Simulation summary

InGaZnO4 (amorphous, quench rate = 270 K/ps), O atom (bonded to 1 In, 1 Ga and 1 Zn; to 1 In, 1 Ga and 2 Zn without the defect; 3.78 Å from the defect) at interstitial H (charge -1; as a hydroxyl; nearest metals Ga at 2.5 Å, Ga at 2.6 Å, Zn at 2.6 Å, Ga at 2.8 Å and Zn at 2.9 Å) | DFT-r2SCAN (remark: such values missed their lab check; a learned potential made the glass; it may ionize in a larger cell; metals trap two of the electrons, and in HSE06 such forms are almost never as stable as charge +1) | ¹⁷O quadrupolar coupling constant C_Q: 3.54 MHz | quadrupolar asymmetry parameter ηQ: 0.51